First-principles data

compound  system  method  remark  activation barrier for ferroelectric switching [meV per formula unit]
wurtzite-type AlN with zinc substituted on 8.33% and silicon on 8.33% of the cation sites  (0001) film, in-plane biaxial strain -2%, a single quasi-random Al$_{40}$Zn$_{4}$Si$_{4}$N$_{48}$ configuration, best (lowest) unconstrained path found for reversing P in 48 f.u.  r²SCAN+rVV10  not checked against measurements  95.1